When gaseous CF3COOH (name: trifluoroacetic acid) is calculated with G0W0@ωB97X-D3(BJ)//ωB97X-D3(BJ) (remark: not checked against measurements), the binding energy of occupied level 16 counted down from the HOMO, degenerate levels counted once is 38.8 eV.